## Cr0.25Mn0.75B4 [Pnnm], disordered solid solution
r²SCAN results
average magnitude of the local Cr spin moment (atomic spheres): 0.28 μ_B
average magnitude of the local Mn spin moment (atomic spheres): 0.66 μ_B

## Mn0.5Cr1.5B [I4/mcm], disordered solid solution
r²SCAN results
average magnitude of the local Mn spin moment (atomic spheres): 2.06 μ_B
average magnitude of the local Cr spin moment (atomic spheres): 0.56 μ_B